O interstitial near the amorphous Al2O3/amorphous InGaZn4O7 interface, 2.5 Å into the amorphous InGaZn4O7 from interface 2, bonded to 3 In at charge 0, bonded to 3 In at charge -2, Fermi level at the VBM of amorphous InGaZn4O7, against O2 molecules / r2SCAN (remark: one site in one model; includes a wider rearrangement of the stack; not converged with the cell's size; not checked against measurements) / ΔE_f, charge state -2 2.52 eV